Calculated properties

When a Zn atom (bonded to 4 O at 1.91 to 2.06 Å) in InGaZnO4 (amorphous, low density, 5.53 g/cm³) (defect-free, quenched sample 4) is calculated with r2SCAN with semicore states (remark: such values missed their lab check; a learned potential made the glass), the ⁶⁷Zn quadrupolar coupling constant C_Q is -9.1 MHz.
We ran LAK on r2SCAN geometries on a Zn atom (bonded to 5 O at 2.03 to 2.31 Å) in amorphous InGaZnO_x (In/Ga/Zn molar ratio 1/1/4) (defect-free, quenched sample 1) (remark: such values missed their lab check; a learned potential made the glass) and found that its ⁶⁷Zn quadrupolar coupling constant C_Q is 28.0 MHz.